Calculations on YCo2SiB (I4mm, No. 107) with r²SCAN yield an Y-site V_zz of -4.40 ×10²¹ V/m², an asymmetry parameter of the electric field gradient at Y of 0.00, a Co-site V_zz of -1.36 ×10²¹ V/m², an asymmetry parameter of the electric field gradient at Co of 0.64, a magnitude of the Co quadrupole coupling constant of 13.8 MHz and a highest-frequency Co NQR line of 2.82 MHz.
With r²SCAN, we obtain for Cu2AgZn2Ga2 (C2/m) a Cu-site V_zz of -2.43 ×10²¹ V/m², an asymmetry parameter of the electric field gradient at Cu of 0.25, a magnitude of the Cu quadrupole coupling constant of 12.9 MHz, a highest-frequency Cu NQR line of 6.52 MHz, an Ag-site V_zz of -4.63 ×10²¹ V/m² and an asymmetry parameter of the electric field gradient at Ag of 0.27.
With r²SCAN, we obtain for Hf3PdPt2Zn2Al (Amm2) a Pd-site V_zz of 5.17 ×10²¹ V/m², an asymmetry parameter of the electric field gradient at Pd of 0.71, a magnitude of the Pd quadrupole coupling constant of 82.5 MHz, a highest-frequency Pd NQR line of 22.9 MHz, a Zn-site V_zz of 2.29 ×10²¹ V/m² and an asymmetry parameter of the electric field gradient at Zn of 0.94.
Calculations on Ba3Ag2Te4 (C2/m, No. 12) with r²SCAN+rVV10 yield an Ag-site V_zz of -1.50 ×10²¹ V/m² and an asymmetry parameter of the electric field gradient at Ag of 0.36.
Calculations on LaSnGe2 (P4/mmm, No. 123) with r²SCAN yield a La-site V_zz of -4.18 ×10²¹ V/m², an asymmetry parameter of the electric field gradient at La of 0.00, a magnitude of the La quadrupole coupling constant of 20.8 MHz, a highest-frequency La NQR line of 4.47 MHz, a Sn-site V_zz of 14.4 ×10²¹ V/m² and an asymmetry parameter of the electric field gradient at Sn of 0.00.
Calculations on Cr3MnPd12 (P4/mmm, No. 123) with r²SCAN yield a Mn-site V_zz of 0.14 ×10²¹ V/m², an asymmetry parameter of the electric field gradient at Mn of 0.00, a magnitude of the Mn quadrupole coupling constant of 1.09 MHz and a highest-frequency Mn NQR line of 0.327 MHz.
Calculations on Sc4MgGa5 (P4/mmm) with r²SCAN yield a Mg-site V_zz of -0.42 ×10²¹ V/m², an asymmetry parameter of the electric field gradient at Mg of 0.00, a magnitude of the Mg quadrupole coupling constant of 2.00 MHz and a highest-frequency Mg NQR line of 0.601 MHz.
Calculations on Ca2Pd4As3P (P-4m2, No. 115) with r²SCAN yield a Ca-site V_zz of 0.12 ×10²¹ V/m², an asymmetry parameter of the electric field gradient at Ca of 0.21, a magnitude of the Ca quadrupole coupling constant of 0.119 MHz, a highest-frequency Ca NQR line of 0.025 MHz, a P-site V_zz of -3.90 ×10²¹ V/m² and an asymmetry parameter of the electric field gradient at P of 0.00.
With r²SCAN+rVV10, we obtain for HgBrCl (P21/m, No. 11) a Br-site V_zz of 41.6 ×10²¹ V/m², an asymmetry parameter of the electric field gradient at Br of 0.01, a magnitude of the Br quadrupole coupling constant of 310 MHz, a highest-frequency Br NQR line of 155 MHz, a Cl-site V_zz of 17.6 ×10²¹ V/m² and an asymmetry parameter of the electric field gradient at Cl of 0.06.
Calculations on SbNS2Cl6 (Immm, No. 71) with r²SCAN+rVV10 yield a Sb-site V_zz of -1.98 ×10²¹ V/m², an asymmetry parameter of the electric field gradient at Sb of 0.31, a magnitude of the Sb quadrupole coupling constant of 26.0 MHz, a highest-frequency Sb NQR line of 7.66 MHz, a N-site V_zz of 0.20 ×10²¹ V/m² and an asymmetry parameter of the electric field gradient at N of 0.42.
With r²SCAN, we obtain for SrYb2(PO4)2·2H2O (C2/m, No. 12) a Sr-site V_zz of -8.28 ×10²¹ V/m², an asymmetry parameter of the electric field gradient at Sr of 0.47, a magnitude of the Sr quadrupole coupling constant of 61.0 MHz, a highest-frequency Sr NQR line of 9.99 MHz, a P-site V_zz of 1.83 ×10²¹ V/m² and an asymmetry parameter of the electric field gradient at P of 0.05.
With r²SCAN, we obtain for Y4MnSn8 (Pmm2, No. 25) a Mn-site V_zz of 0.98 ×10²¹ V/m², an asymmetry parameter of the electric field gradient at Mn of 0.59, a magnitude of the Mn quadrupole coupling constant of 7.84 MHz and a highest-frequency Mn NQR line of 2.22 MHz.